Calculated properties

1. InGaZnO4 in a low-density amorphous state at 5.24 g/cm³, Zn atom (bonded to 4 O; 2.45 Å from the defect) at an O vacancy holding two H (charge +2; as one H on metal and a hydroxyl; the missing O was bonded to 2 Ga and 1 Zn; nearest metals Ga at 1.8 Å, Zn at 2.0 Å, Ga at 2.7 Å, Zn at 3.1 Å and Zn at 3.6 Å): LAK on r2SCAN geometries (remark: such values missed their lab check; a learned potential made the glass) ⁶⁷Zn NMR quadrupolar coupling parameter C_Q -31.9 MHz